Simulation summary

At the PBE level, As$_{Te}$ in a sheet of MoTe$_{2}$ (molybdenum(IV) telluride) (12.5% As doping) (remark: doubtful: the moment doesn't fit the electron count, so bands are partly filled on this k-mesh) shows a cell spin magnetic moment of 0.637 μ_B and a highest spin magnetic moment among all atomic sites of 0.104 μ_B.

According to HSEsol, a neutral Li interstitial in ScGa2N3 (P3m1) (48-atom cell) (remark: doubtful) has a cell spin magnetic moment of 0.500 μ_B and a highest spin magnetic moment among all atomic sites of 0.036 μ_B.